DFT results

Task: estimate the r²SCAN result for Ag3Al11O18 (C2/m).
Answer: V/N 10.1 Å³ per atom

Q: What does r²SCAN give for V₁₄AlN₁₅ (#160)?
A: The volumetric mass density is 6.21 g/cm3, the E_compound − E_competing phases is 23 meV atom⁻¹, the atomization energy per atom is 6.04 eV per atom and the density of states at the Fermi level is 0.09 per eV per atom.

Q: What does r²SCAN give for TiGeO₄ (#63)?
A: The modulus of elasticity in shear is 65 GPa and the Young's modulus of elasticity is 162 GPa.

Task: estimate the r²SCAN result for CoPd5Si2 (Pmn21).
Answer: computed electronic band gap 0.00 eV